First-principles data

Ga<sub>6</sub>LiSi (space group Cmce) / r2SCAN+rVV10 / net magnetization: 0.00 μB/atom